When amorphous Sn65Si25In10 oxide is calculated with r2SCAN with HSE06's shift (remark: a learned potential made the glass), the calculated E_g (Tauc) is 2.74 eV and the refractive index at 633 nm is 1.935.
When non-crystalline Si24.9Al10.2O65 is calculated with r2SCAN with HSE06's shift (remark: a learned potential made the glass), the calculated E_g (Tauc) is 6.76 eV and the refractive index at 633 nm is 1.508.
We ran r2SCAN with HSE06's shift on non-crystalline Hf27.7Ti3Zr2.7O66.7 (remark: a learned potential made the glass) and found that its calculated E_g (Tauc) is 4.55 eV and its refractive index at 633 nm is 2.124.
We ran r2SCAN with HSE06's shift on non-crystalline GeSiSe (atomic ratio Ge:Si:Se = 19:23:58) (remark: a learned potential made the glass; this method failed a lab check: Tauc gap, between like materials) and found that its calculated E_g (Tauc) is 1.60 eV.
When non-crystalline Ti16.7La8.5Zr4.8Nb4.1O65.9 is calculated with r2SCAN with HSE06's shift (remark: a learned potential made the glass), the calculated E_g (Tauc) is 4.25 eV and the refractive index at 633 nm is 2.214.
We ran r2SCAN with HSE06's shift on amorphous Sb22Ge15Se63 (remark: a learned potential made the glass; this method failed a lab check: Tauc gap, between like materials) and found that its calculated E_g (Tauc) is 1.70 eV.
We ran r2SCAN with HSE06's shift on amorphous Ta70La15Sc15 oxide (remark: a learned potential made the glass) and found that its calculated E_g (Tauc) is 4.84 eV and its refractive index at 633 nm is 2.076.
We ran r2SCAN with HSE06's shift on non-crystalline La25.3Al9.5Hf2.4Sc2.4O60.5 (remark: a learned potential made the glass) and found that its calculated E_g (Tauc) is 5.30 eV and its refractive index at 633 nm is 2.001.
When non-crystalline La23.5Zr6Hf4.5Ti3.4O62.8 is calculated with r2SCAN with HSE06's shift (remark: a learned potential made the glass), the calculated E_g (Tauc) is 4.72 eV and the refractive index at 633 nm is 2.096.
We ran r2SCAN with HSE06's shift on amorphous As48Ga14Se38 (remark: a learned potential made the glass; this method failed a lab check: Tauc gap, between like materials) and found that its calculated E_g (Tauc) is 1.15 eV.
When amorphous Zr57Ta27Si10Nb6 oxide is calculated with r2SCAN with HSE06's shift (remark: a learned potential made the glass), the calculated E_g (Tauc) is 4.70 eV and the refractive index at 633 nm is 2.113.
When non-crystalline InSbTe (atomic ratio In:Sb:Te = 12:28:60) is calculated with r2SCAN with HSE06's shift (remark: a learned potential made the glass; this method failed a lab check: Tauc gap, between like materials), the calculated E_g (Tauc) is 0.710 eV.